First-principles data

Within r²SCAN, NNbZr (space group P4/nmm) is found to have a volume per atom of 14.5 Å3/atom. AsS₃Sb (space group P2₁) was studied in r²SCAN+rVV10, where its volume per atom equals 26.3 Å3/atom. Li3Sm3Te2O12 (space group Ia-3d) was studied in r²SCANh, where its volume per atom equals 12.0 Å3/atom. YWN3 (space group C2/c) was studied in r²SCAN, where its volume per atom equals 15.2 Å3/atom. Within r²SCAN, Ga₅O₈Zn (space group F-43m) is found to have a volume per atom of 10.6 Å3/atom. Mo₄P₃Te₂ (space group P6₃/mmc) was studied in r²SCAN+D4, where its volume per atom equals 17.7 Å3/atom. GePd₄ScSnY (space group P4/mmm) was studied in r²SCAN, where its volume per atom equals 17.6 Å3/atom. Within r²SCAN+rVV10, P₄PdSi₃ (space group I-42m) is found to have a volume per atom of 18.1 Å3/atom.